Calculated properties

crystal & space group & case & functional & WF [eV] \\
\hline
TaNbW2 & Fm-3m & (110) surface & r2SCAN & 4.8 \\